{"formula": "Ca+Zr co-substituted AlN in the zinc blende structure (cation site fractions: Ca 16.7%, Zr 16.7%)", "case": "relaxed lattice parameters and positions (zero stress), one Al32Ca8Zr8N48 SQS, no configurational averaging", "xc": "r²SCAN+rVV10", "remark": "not checked against measurements", "energy relative to the wurtzite phase [meV per formula unit]": 75.0}
{"formula": "α-cristobalite SiO2(101) with 4.9 single silanols per nm²", "case": "etch step (*O)SiF3 + NH3(g) → *OH + SiF3(NH2)(g) (NH3 breaking the last Si-O back bond; once the site has reacted with 2 HF), 1.63 nm² cell", "xc": "r²SCAN+rVV10", "remark": "not checked against measurements", "adsorption energy before reaction (negative if bound) [eV]": -0.97, "reaction energy (from the separated reactants to the separated products) [eV]": 0.66, "reaction energy (from the separated reactants to the separated products, at the best site found) [eV]": 0.58, "reaction energy (from the separated reactants to the adsorbed products, before desorption) [eV]": -0.10, "desorption energy of the gaseous product [eV]": 0.76}
{"formula": "the gas-phase dissociation Y(NH2) → Y + NH2", "xc": "PBE0-D3(BJ)//ωB97X-D3(BJ)", "remark": "not checked against measurements; an atom's spin-orbit lowering may be too small", "bond dissociation energy at 0 K [eV]": 4.14}
{"formula": "rearranged form of amorphous Al2O3 with F, after replacing 5.4 O per nm² by 2 F each", "case": "removal of one surface atom as AlF3(g), 1.11 nm² cell", "xc": "rev-vdW-DF2//r²SCAN+rVV10", "remark": "not checked against measurements; a rebuilt layer, which a real surface needn't reach; an upper bound; one patch of a glass that a learned potential made", "removal energy (at the easiest site found, with any ligands taken from the surface) [eV]": 3.07}
{"formula": "4H-SiC", "sg": "P63mc", "case": "pair made of an O atom occupying a C lattice site and O at an interstitial site, 4H polytype, charge +2, on the C site with 4 Si at 1.88 to 1.90 Å, atom: Si with 2 O at 1.60 to 1.83 Å and 2 C at 1.80 Å, 1.6 Å from the defect", "xc": "r2SCAN", "Bader charge of Si (ground state) [e]": 2.91, "change in the Bader charge of Si (from the perfect crystal) [e]": 0.18}
{"formula": "gas-phase reaction MoOCl3 + H2 → Mo(O)HCl2 + HCl", "xc": "PBE0-D3(BJ)", "remark": "not checked against measurements", "reaction enthalpy at 298 K [kJ/mol]": 79.7, "reaction entropy at 298 K and 1 bar [J/(mol K)]": 24}
{"formula": "β-Ga2O3", "sg": "C2/m", "case": "Mg atom occupying a Ga lattice site, defect charge +1, spin quantum number 1, Ga lattice site coordinated to 6 O, ⟨d⟩ = 2.00 Å, point symmetry approx. C1", "xc": "DD-PBE0 on HSE06 geometries", "net spin on all the Ga atoms [electrons]": -0.04, "net spin on all the Mg atoms [electrons]": -0.01, "net spin on all the O atoms [electrons]": 2.05}
{"formula": "bare W(110) versus amorphous HfO2 with 6.7 OH per nm²", "case": "initial uptake of MoO2Cl2 after the inhibitor (dimethylamino)trimethylsilane (100 Pa; a layer with a one-molecule gap in each cell wherever it stays), precursor at 10 Pa", "xc": "transition-state theory on rev-vdW-DF2//r²SCAN+rVV10 (no better than guessing on published processes)", "remark": "this method missed its lab check on sticking probabilities; first steps on ideal surfaces, not a film's selectivity; one patch of a glass that a learned potential made; this approach missed its lab check on selectivity; uptake on W(110) may be too high", "log10 of the uptake rate on W(110) over that on HfO2 (250 °C)": 0.6}